Crystal & Space group & Case & Functional & Remark & Result \\
\hline
Mo3Si & Pm-3n & Al on Si's site & DFT-PBEsol & not checked against measurements & formation energy above that of the most favorable Al site, at the Mo-rich extreme where the formation energy of a native defect falls to zero 0.00 eV; formation energy above that of the most favorable Al site, at the Si-rich extreme where the formation energy of a native defect falls to zero 0.64 eV; relative formation energy of Al (most stable site = 0) at chemical potentials midway between the two limits 0.00 eV \\
orthorhombic TiSi$_{2}$ & #70 & substitutional Al impurity at the Si site, a < b < c axis setting & DFT-r2SCAN & not checked against measurements & formation energy above that of the most favorable Al site, at the Ti-rich extreme where the formation energy of a native defect falls to zero 0.00 eV; formation energy above that of the most favorable Al site, at the Si-rich extreme where the formation energy of a native defect falls to zero 1.93 eV; relative formation energy of Al (most stable site = 0) at chemical potentials midway between the two limits 0.00 eV \\
cubic CoSi & #198 & substitutional Al impurity at the Co site & DFT-PBEsol & not checked against measurements; may not be converged with the cell's size & formation energy above that of the most favorable Al site, at the Co-rich extreme where the formation energy of a native defect falls to zero 4.11 eV; formation energy above that of the most favorable Al site, at the Si-rich extreme where the formation energy of a native defect falls to zero 0.03 eV; relative formation energy of Al (most stable site = 0) at chemical potentials midway between the two limits 2.07 eV \\
ZrSi2 & Cmcm & Al on Zr's site & DFT-PBEsol & not checked against measurements & formation energy above that of the most favorable Al site, at the Zr-rich extreme where the formation energy of a native defect falls to zero 5.03 eV; formation energy above that of the most favorable Al site, at the Si-rich extreme where the formation energy of a native defect falls to zero 0.00 eV; relative formation energy of Al (most stable site = 0) at chemical potentials midway between the two limits 2.29 eV \\